InGaZnO4 quenched into the amorphous state at 3 K ps⁻¹, O atom (bonded to 1 In, 1 Ga and 1 Zn; to 1 In, 1 Ga and 2 Zn without the defect; 2.71 Å from the defect) at an O vacancy (charge +2; the missing O was bonded to 1 In, 2 Ga and 1 Zn; nearest metals In at 2.2 Å, Zn at 2.4 Å, Ga at 2.5 Å, Ga at 2.8 Å and In at 3.1 Å) by DFT (r2SCAN) (remark: not checked against measurements; a learned potential made the glass; without the cell's charged background, about 0.2 eV higher per unit of positive charge; with the core hole its sign may differ) => initial-state O 1s binding-energy shift (relative to its element's mean in the defect-free film) 0.23 eV, initial-state O 1s binding-energy shift (relative to the same atom without the defect) 0.20 eV
alpha-quartz SiO2 (space group P3221), F on O's site next to P on Si's site, charge 0, C1 symmetry, local vibrational mode: the highest of 3, mostly of atoms other than the defect's P and F, in a phonon gap by RPBE at r2SCAN's lattice (remark: its lab check passed, but had no case like this) => harmonic wavenumber 922 cm-1
SbF⁺ + F + 2e⁻ channel in electron ionization of gaseous SbF2 by ωB97M-V//ωB97X-D3(BJ) (remark: not checked against measurements) => thermochemical threshold energy at 0 K 13.07 eV
Ga-site-doped GaAs (F-43m) with 3.4×10²⁰ Cd atoms per cm³ (1.56% of that sublattice), non-SOC calculation, ordered array of neutral impurities, host at its undoped r2SCAN lattice constants by LAK on r2SCAN geometries (remark: not checked against measurements) => band velocity relative to the undoped band's (corrected for the array's band folding, at the Fermi surface) 0.93, spectral weight kept by the unfolded band (at the Fermi surface) 84 %, share of the band on Cd (at the Fermi surface) 3.3 %, share of the band on the replaced atom before doping (at the Fermi surface) 0.4 %
Sr–Sr pair (neutral atoms, isolated), lowest-energy state found, with respect to the isolated atoms by scalar-relativistic ωB97M-V (remark: not checked against measurements) => interaction energy (0.7 Å apart) 725.8 eV, interaction energy (0.8 Å apart) 463.0 eV, interaction energy (0.9 Å apart) 307.7 eV, interaction energy (1 Å apart) 209.0 eV, interaction energy (1.1 Å apart) 145.0 eV, interaction energy (1.2 Å apart) 101.6 eV
bare Ru(0001), reaction Ru(chd)(CO)3 → Ru(chd)(CO)2* + CO* (Ru(chd)(CO)3 = tricarbonyl(1,3-cyclohexadiene)ruthenium) at a full inhibitor layer of ethanol (bound by EtOH → C2H5O* + ½ H2; 5.7 per nm²), less one molecule per cell,, 1.57 nm² cell by r2SCAN+rVV10 (remark: the inhibitors move aside, over an unknown barrier) => reacting Ru-C distance at the transition state (shorter of two) 1.88 Å, reacting Ru-C distance at the transition state (longer of two) 2.82 Å
slab model of the tetragonal HfO2 (100) surface (P42/nmc, free-standing, 8 cation layers), hkl for a 3.6 × 3.6 × 5.2 Å cell, 3 O_ads (peroxo) per 37 Å² cell per side by one-shot HSE06 on r2SCAN+rVV10 orbitals and geometries (remark: not checked against measurements; it may have no barrier to the lower form; only metastable) => surface energy (mean of both faces, relative to the crystal and free O2 at 0 K) 2.33 J/m², energy relative to the bulk monoclinic (P21/c) phase and free O2 at 0 K 824.7 meV per cation
intermediate for Al-O bond breaking in aqueous HCl etching of Al2O3 (cluster model Al(OH)F(H2O)-OAl(OH)2(H2O)), 3 further explicit waters, etchant at 1 mol/L, its parts already together, a path on which the metal first binds the new group; at this point: with the bond whole and a new group other than water on the metal by ωB97M-V/SMD//B3LYP-D4 => Al-O Wiberg bond order (bond to the leaving group) 0.37, intrinsic atomic orbital charge on the central Al 1.39 e, intrinsic atomic orbital charge on the leaving O -0.89 e, Al-Cl Wiberg bond order (new bond) 0.59
β-ZrSi (space group Cmcm), axes c < a < b by PBEsol + Boltzmann transport with electron-phonon scattering (remark: the same calculation in r2SCAN missed its lab check on Hall coefficients for a constant mean free path) => ordinary weak-field Hall coefficient at 295 K (negative if electron-like) (field along a) -10.4 ×10⁻¹⁰ m³/C, ordinary weak-field Hall coefficient at 295 K (negative if electron-like) (field along b) 1.74 ×10⁻¹⁰ m³/C, ordinary weak-field Hall coefficient at 295 K (negative if electron-like) (field along c) -17.1 ×10⁻¹⁰ m³/C, ordinary weak-field Hall coefficient at 295 K (negative if electron-like) (averaged over directions) -8.56 ×10⁻¹⁰ m³/C, phonon-limited Hall mobility at 295 K (from the means over directions) 73 cm²/(V s)
Sn at the Mo(110)/β-Si3N4(0001) coincidence interface, substituting on the most compressed Mo site, one solute atom per 1.05 nm², matched at 15:2 surface cells, rotated by 19.5°, Si3N4 strained by 3.6% and 1.5% by DFT (r2SCAN) (remark: not checked against measurements; an idealized interface, with no sites tried inside the Si3N4) => segregation energy from a substitutional site in bulk Mo (negative if bound) 0.94 eV
slab model of the tetragonal Hf0.5Zr0.5O2 (100) surface (P42/nmc, free-standing, 8 cation layers), indexed with a = 3.6 Å, b = 3.6 Å, c = 5.2 Å, alternating Hf/Zr layers, coverage of 5 H2O per 37 Å² surface cell on each side by r2SCAN+rVV10 (remark: not checked against measurements; some molecules are loosely bound and turn easily; sensitive to the arrangement of H) => spacing between cation layers 7 and 8 (counted from the face with the higher vacuum level) 1.486 Å
ZnEt2 adsorbed on bare α-Al2O3(0001), associative (non-dissociative) adsorption at 0.73 nm⁻² by RPA+rSE@PBEsol//r2SCAN+rVV10 (remark: not checked against measurements; at best metastable, as a reacted form is lower in r2SCAN+rVV10) => adsorption energy (negative if bound) -2.09 eV
Cu (space group Fm-3m, cubic), substitutional Si on the Cu site at the 1/2⟨110⟩ 60° dislocation, b = 1/2⟨110⟩, ξ ∥ ⟨110⟩, (111) glide plane, defect repeated periodically every 7.6 Å along the line by DFT (PBEsol) (remark: the same calculation in r2SCAN missed its lab check) => binding energy to the dislocation (positive if they attract) 0.14 eV
gas-phase dissociative electron attachment e⁻ + AlH2(OEt) → AlH(OEt) + H⁻ by ωB97M-V//ωB97X-D3(BJ) (remark: not checked against measurements) => thermochemical threshold energy at 0 K 2.89 eV
amorphous InGaZnO_x (In/Ga/Zn molar ratio 1/4/1), O atom (bonded to 1 Ga and 2 Zn at 1.83 to 1.94 Å), no defects, quench #1 by r2SCAN with semicore states (remark: such values missed their lab check; a learned potential made the glass) => quadrupole coupling C_Q of ¹⁷O 5.54 MHz
zincblende GaP, vacant phosphorus site, charge -2, spin 1/2, about C2 symmetry, nucleus: Ga with 4 P at 2.37 to 2.39 Å, 4.26 Å from the atom with the most spin, mean of 2 alike by hybrid DFT (HSE06) (remark: this charge is never the stable one; the isotropic part lacks core polarization) => principal ⁶⁹Ga hyperfine value (smallest in size) 172 MHz, principal ⁶⁹Ga hyperfine value (middle in size) 174 MHz, principal ⁶⁹Ga hyperfine value (largest in size) 191 MHz
Mo(100) slab with a single Al-for-Mo substitution at 1.4 Å depth by rev-vdW-DF2 (remark: this method missed its lab check on pure metals) => substitution energy (Al taken from solid Al, Mo returned to solid Mo) 0.21 eV, segregation energy (from the like site 4.6 Å deep, negative if this site is favored) 0.30 eV
amorphous InGaZnO_x (In/Ga/Zn molar ratio 1/3/2), O atom (bonded to 1 In, 2 Ga and 1 Zn at 1.91 to 2.33 Å), no defects, quench #1 by HSE06 on r2SCAN geometries (remark: such values missed their lab check; a learned potential made the glass; the sign means little, as η is near 1) => quadrupole coupling C_Q of ¹⁷O 2.07 MHz
SiC (space group F-43m, cubic), sulfur at a substitutional silicon site at the extrinsic stacking fault on the (111) plane, defect charge of 0 by PBEsol on r2SCAN geometries (remark: not checked against measurements; a lower structure may be missing) => segregation energy (on the site nearest the fault plane, negative if bound) 0.133 eV, segregation energy (on the lowest site near the fault, negative if bound) 0.106 eV
two-atom system of uncharged B and Ir in free space, lowest electronic state found, unrestricted calculation by scalar-relativistic r2SCAN (remark: spin-contaminated, so the true ground state's may differ) => net number of unpaired spins (0.9 Å apart) 0.00
β-Si3N4, silicon-on-nitrogen antisite defect complexed with oxygen in an interstitial position, charge 0, spin 1/2, on the N site with 3 Si at a mean 1.74 Å, about C1 symmetry, nucleus: Si with 3 N at 1.75 to 1.78 Å and 1 Si at 2.27 Å, 2.27 Å from the atom with the most spin by r2SCAN on HSE06 geometries (remark: this charge is never the stable one) => net spin on the atom (in its Voronoi cell) 0.008 electrons
the gas-phase dissociation BrF5 → BrF4 + F by PBE0-D3(BJ)//ωB97X-D3(BJ) (remark: not checked against measurements) => bond dissociation energy at 0 K 2.26 eV
Fe-doped orthorhombic Pbcn HfO2 with 18.8% of cation sites doped and charge-compensating O vacancies on 4.69% of O sites, fully relaxed Hf26Fe6O61 supercell, one special quasi-random structure by r2SCAN+rVV10 => effective coordination number of Fe 4.8, mean bond length of Fe 1.958 Å, effective coordination number of Hf 5.7, mean bond length of Hf 2.073 Å, effective coordination number of O 2.9, mean bond length of O 2.051 Å
the asymmetric 52.2° grain boundary (3 -4 0)/(2 -11 10) (Σ75) in CsCl-type NiAl by DFT (r2SCAN) (remark: may depend on the cell's size) => excess volume per area 0.28 Å, shortest Al-Al distance 2.61 Å, shortest Al-Ni distance 2.27 Å, shortest Ni-Ni distance 2.38 Å